With N12-SX, we obtain for the (11-20) YKO2 surface (No. 194) (t_film = 3.4 Å) a computed E_g (direct) of 3.510 eV.
With PBE0@PBE, we obtain for a sheet of InGa2TeSe2 (Cm) (1 layer) a computed E_g (direct) of 2.670 eV.
Calculations on the (11-20) AgLaSeTe surface (No. 166) (t_film = 9.5 Å) with HSE06 yield a computed E_g (direct) of 2.369 eV.
With HSE06, we obtain for the (11-20) surface of MgCdHg2Te4 (R3m) (4.6 Å film) a computed E_g (direct) of 2.454 eV.
Calculations on the (010) GaSr2SbP surface (No. 11) (t_film = 8.8 Å) with HSE06 yield a computed E_g (direct) of 1.233 eV.
With HISS+SOC, we obtain for the (11-20) Zn2Ba2O2SeTe surface (No. 156) (t_film = 10.5 Å) a computed E_g (direct) of 2.999 eV.
With HSE12s, we obtain for the (11-20) Au2Ca2PSb surface (No. 156) (t_film = 8.9 Å) a computed E_g (direct) of 1.166 eV.
Calculations on the (11-20) AgMgCl3 surface (No. 148) (t_film = 6.5 Å) with r2SCAN+D4 yield a computed E_g (direct) of 3.694 eV.